DFT results

DFT-r2SCAN gives a neutral S vacancy defect (site 2 of 2) in ordered Rb0.5K0.5ScS2 (No. 187) (32-atom supercell) (remark: doubtful: the cells may be in different spin or electronic states, so their differences needn't come from the stated change) a calculated largest energy gap near the Fermi level of 1.743 eV and a calculated energy separation between the highest filled and lowest empty states of 0.000 eV.
DFT-PBEsol predicts that a film with its surfaces parallel to the (11-20) planes of ZnNiIrSr (film thickness ~8 Å) has a workfunction of 3.9 eV.